crystal, space group, case, functional, remark, result
K2SrTe2 (potassium strontium telluride), "P-3m1, no. 164", -, r2SCAN+rVV10, -, volume per atom 40.1 Å³/atom
K2LiAlH6, Fm-3m, -, r2SCAN, -, volume per atom 11.8 Å³/atom
K4CdSbAs, R3m, (0001) surface, r2SCAN, -, surface energy γ 0.15 J m-2
AgGaS2 (AGS), "I4/mcm, no. 140", (321) slab, r2SCAN, -, ionization energy 5.91 eV
Zn6Fe10S21 (zinc iron sulfide), "P1, no. 1", -, HSE06, -, calculated band gap Eg 1.94 eV
intermetallic Fe4Rh3Pd, "Im-3m, no. 229", (211) slab, r2SCAN, -, surface energy γ 2.14 J m-2
intermetallic Mn5Rh4Pt, "R-3m, no. 166", -, r2SCAN, -, reaction energy ΔE_rxn for loss of manganese as a solid 0.81 eV per Mn atom
Ta2Mn4Al3C3 (tantalum manganese aluminum carbide), "Cmcm, no. 63", -, r2SCAN, -, bulk modulus 149 GPa
ThTi6N2 (thorium titanium nitride), "C2/m, no. 12", -, r2SCAN, -, volume per atom 16.1 Å³/atom
Fe4CoPt3, P4/mmm, -, r2SCAN, -, maximum magnetic moment on an individual atom 3.24 Bohr magnetons; magnetisation μ0M 1.68 T; modulus of the electron spin polarization P(EF) 71 %; energy change from FM to the most stable non-FM ordering 6 meV per magnetic atom
Ta2CoB2 (tantalum cobalt boride), "Immm, no. 71", -, r2SCAN, -, volumetric mass density 13.43 g/cm^3; decomposition energy ΔEd (compound minus competing phases) 29 meV atom⁻¹; atomisation energy per atom 7.30 eV per atom; total DOS at the Fermi energy 0.39 per eV per atom
NiOs2O6 (nickel osmium oxide), "R3, no. 146", -, r2SCAN+U, -, E_form -1.15 eV per atom
CaGeTe2, "Pm, no. 6", -, r2SCAN+rVV10, -, volume per atom 30.5 Å³/atom
MnFeF6 (manganese iron fluoride), "C2/c, no. 15", -, r2SCAN+U, -, maximal altermagnetic spin-splitting energy 0.33 eV; average altermagnetic spin splitting 0.107 eV; E(lowest non-altermagnetic order) − E(lowest altermagnetic order) 2.9 meV per magnetic atom
Sr2As3O9I, P-3, -, r2SCAN+rVV10, -, volumetric mass density 4.71 g/cm^3; decomposition energy ΔEd (compound minus competing phases) 13 meV atom⁻¹; atomisation energy per atom 4.66 eV per atom
intermetallic Hf2Ti3Co2Pd13, "P4/mmm, no. 123", -, "PBEsol+DMFT at 600 K with a fixed double counting, paramagnetic", -, "m*/m_DFT from DMFT 1.83; linear specific-heat coefficient γ (DMFT, per f.u.) 45.8 mJ/(mol K²); maximum instantaneous local moment along a single axis (DMFT) 1.62 Bohr magnetons; largest long-time local moment (z component, paramagnetic DMFT) 0.60 Bohr magnetons"
intermetallic Tc4Os3Al, "P4/mmm, no. 123", -, r2SCAN, -, E_form -0.07 eV per atom
CaLaCuFeO5, "P4mm, no. 99", -, r2SCAN+U, -, volume per atom 12.2 Å³/atom
YIF8, P21, -, r2SCAN+rVV10, -, volume per atom 15.8 Å³/atom
ScV2Ge (scandium vanadium germanide), "I4_1/amd, no. 141", -, r2SCAN, -, volumetric mass density 5.59 g/cm^3; decomposition energy ΔEd (compound minus competing phases) 51 meV atom⁻¹; atomisation energy per atom 4.79 eV per atom; total DOS at the Fermi energy 0.61 per eV per atom
ZrV3O9, Cc, -, r2SCAN+U, -, volumetric mass density 2.92 g/cm^3; decomposition energy ΔEd (compound minus competing phases) 50 meV atom⁻¹
Y2MgSnO6 (yttrium magnesium tin oxide), "P2_1/c, no. 14", no spin, r2SCAN+U+rVV10, -, calculated lowest direct bandgap 5.00 eV
Mo3B2 (molybdenum boride), "P4/mbm, no. 127", -, r2SCAN, -, E_form -0.40 eV per atom
LiMnF4 (lithium manganese fluoride), "C2/m, no. 12", -, "the RPA on a reaction (on r2SCAN's orbitals, with some energies from r2SCAN+U)", from its rivals, RPA average voltage vs. Li down to 1.5 V 2.71 V